{"compound": "MnFe₃", "space_group": "P-6m2", "method": "DFT-PBEsol", "a [Å]": 2.436, "c [Å]": 7.720, "calculated density [g/cm3]": 9.315, "avg. NN distance rNN [Å]": 2.385}
{"compound": "Ga4Al2P3Sb3", "space_group": "P-4m2", "system": "-2.4% uniaxial strain along [110]", "method": "DFT-PBE", "a [Å]": 4.108, "c [Å]": 17.74, "calculated density [g/cm3]": 4.390, "avg. NN distance rNN [Å]": 2.486, "minimum first-shell distance around Al [Å]": 2.431, "longest Al bond length in the first coordination shell [Å]": 2.633}